Calculated properties

Calculations on an O atom (neighbours Ga at 1.85 Å (which has 4 O), Zn at 1.95 Å (4 O), Zn at 1.98 Å (4 O)) in amorphous Ga-Zn mixed oxide with a molar Ga-to-Zn ratio of 1:1 (lower-energy rearrangement of defect-free quenched sample 2, with a broadening of 1 eV, photon energies calibrated to the peak measured for ZnO) with LAK with a full core hole on r²SCAN geometries (remark: not checked against measurements; a learned potential made the glass) yield a peak cross-section of the O K-edge absorption (1st of 3 peaks) of 0.96 Mb, a peak cross-section of the O K-edge absorption (2nd of 3 peaks) of 0.79 Mb and a peak cross-section of the O K-edge absorption (3rd of 3 peaks) of 0.49 Mb.